DFT (LDA) run on CdSnGe2O6 (space group C2/c), (010) surface, 10.0 Å film finished: ionization energy = 5.7 eV
HLE16 run on (100)-oriented GaFrSSe surface (space group P-1), t_film = 5.5 Å finished: ionization energy = 5.9 eV